Within HSE06, europium aluminum borate (EuAl₃(BO₃)₄) in C2 is found to have an electronic contribution to the dielectric constant of 3.09, a RI of 1.76, a refractive index anisotropy (Δn) of 0.081, a normal-incidence reflectance below the band gap of 0.076 and an electronic polarisability of 17.9 Å³ per formula unit.